DFT results

At the r2SCAN with HSE06's shift level, a-Sb57S35Ge8 (remark: a learned potential made the glass; this method failed a lab check: Tauc gap, between like materials) shows a calculated Tauc gap of 0.447 eV.
According to r2SCAN, a-SnO2-ZnO-SiO2 (29 mol% ZnO and 5 mol% SiO2, balance SnO2) (remark: a learned potential made the glass) has a zero-frequency dielectric constant of 13.648.